Simulation summary

[RPBE//rev-vdW-DF2] BHBr on W(110) (remark: the same calculation in rev-vdW-DF2 missed its lab check): formation energy (against BH3(g), HBr(g) and H2(g)) = -2.59 eV
[rev-vdW-DF2] CH₂CHCHC on Ni(111) (remark: this method missed its lab check): formation energy (against CH4(g) and H2(g)) = 3.77 eV
[RPBE//rev-vdW-DF2] flake-C13 adsorbed on Mo(321), flake-C13: three fused rings of six bare carbon atoms, around one that they share (remark: the same calculation in rev-vdW-DF2 missed its lab check): formation energy (against CH4(g) and H2(g)) = 21.36 eV
[HSE06 (relaxed in HSE06)] self-trapped holes (a peroxide at charge +2) in amorphous In-Ga-Zn oxide (In:Ga:Zn = 2:1:1), on atoms within a few Å of an O site at the top of the valence band, originally bonded to Zn at 1.92 Å, Zn at 1.98 Å, Zn at 2.09 Å, In at 2.13 Å, Fermi level at the conduction band minimum, against the perfect film (remark: a learned potential made the glass; not checked against measurements, and a related check on crystals missed; one site in one model): formation energy (charge +2) = 3.10 eV, formation energy (charge +1) = 1.87 eV
[RPBE//rev-vdW-DF2] Al(CH3CH(CH2)CH3)3F adsorbed on Al/Rh-terminated RhAl(110) (remark: the same calculation in rev-vdW-DF2 missed its lab check): formation energy (against Al(s), CH4(g), HF(g) and H2(g)) = 8.96 eV
[RPBE//rev-vdW-DF2] AlCpCl adsorbed on Al-terminated γ-TiAl(110) (remark: the same calculation in rev-vdW-DF2 missed its lab check; some starts fell apart, so it may be short-lived): formation energy (against Al(s), CH4(g), HCl(g) and H2(g)) = 4.71 eV
[RPBE//rev-vdW-DF2] cyclo[C(CHCH)CHCHCHCH](ads) on Co(0001) (remark: the same calculation in rev-vdW-DF2 missed its lab check): formation energy (against CH4(g) and H2(g)) = 9.27 eV
[HISS] amorphous InGaZnO₄ with one O atom replaced by F, at an O site originally bonded to Ga at 1.93 Å, Zn at 1.95 Å, Ga at 1.97 Å, Fermi level at the conduction band minimum, against ½F2 and ½O2 (remark: a learned potential made the glass; not checked against measurements; one site in one model; includes a lasting rearrangement of the glass): formation energy (charge -1) = 0.01 eV
[r2SCAN] model 2 of the a-SiO₂/a-InGaZnO₄ interface with a nearby oxygen vacancy, site with 3 Ga and 1 In neighbors in amorphous InGaZnO₄, 5.5 Å away from interface 2, electron chemical potential at the a-InGaZnO₄ VBM, with respect to O₂ molecules (remark: one site in one model; not converged with the cell's size; a lower structure may be missing; not checked against measurements): formation energy (charge +2) = -0.76 eV
[r²SCAN+rVV10//rev-vdW-DF2] AlHF adsorbed on Al/Co-terminated CoAl(110) (remark: the same calculation in rev-vdW-DF2 missed its lab check; the slab's lower magnetic state isn't used): formation energy (against Al(s) and HF(g)) = -3.65 eV
[rev-vdW-DF2] CH3CHC adsorbed on Si-terminated tetragonal MoSi2(112) (remark: this method missed its lab check; the surface itself rearranges): formation energy (against CH4(g) and H2(g)) = 2.54 eV
[optB88-vdW//rev-vdW-DF2] Sc(C2H5)I2 adsorbed on Al/Sc-terminated Al3Sc(111) (remark: the same calculation in rev-vdW-DF2 missed its lab check): formation energy (against Sc(s), CH4(g), HI(g) and H2(g)) = -4.50 eV
[DD-PBE0] intact O₂ molecule in the interstitial space of amorphous In–Ga–Zn oxide (In/Ga/Zn = 1/3/6), relative to gas-phase O₂ with the Fermi level at the bottom of the conduction band, in the configuration beside a void that for defect charge 0 is triplet O₂, one oxygen atom bonded to zinc at 2.32 Å and the other to no metal (remark: a learned potential made the glass; not checked against measurements, and a related check on crystals missed; without dispersion; one site in one model; includes a lasting rearrangement of the glass): formation energy (charge -2) = -1.73 eV
[HISS] vacant O site near the boundary between non-crystalline HfO₂ and non-crystalline In₃GaZn₂O₈, 2.1 Å deep in a-HfO₂ from interface 2, bonded to 4 Hf, for EF at the valence band edge of a-In₃GaZn₂O₈ and O₂ molecules as the reservoir (remark: one site in one model; a lower structure may be missing; not checked against measurements): formation energy (charge +2) = -2.60 eV
[DD-PBE0] N_O defect in a-In-Zn-O (In/Zn = 1/3), O site originally coordinated by three Zn (1.97, 1.99, 2.06 Å) and one In (2.22 Å), EF at the CBM, referenced to ½N₂ and ½O₂ (remark: a learned potential made the glass; not checked against measurements, and a related check on crystals missed; a single hole may be bound too weakly; one site in one model): formation energy (charge 0) = 4.77 eV
[r2SCAN] fluorine incorporated in place of oxygen in an amorphous oxide of In, Ga and Zn in the atomic ratio 3:1:1, O site with Ga–O = 2.00 Å and In–O = 2.19, 2.32, 2.34 Å before defect formation, EF = E_CBM, chemical potentials from ½F₂ and ½O₂ (remark: a learned potential made the glass; not checked against measurements; one site in one model): formation energy (charge +1) = -1.35 eV